At the optPBE-vdW level, trigonal Nb₂SSeTe₂ (P3m1) (P3m1 ordering, 20% unlike pairs) (remark: doubtful: it includes the strain energy of another functional's geometry) shows a formation energy of -0.71 eV/atom.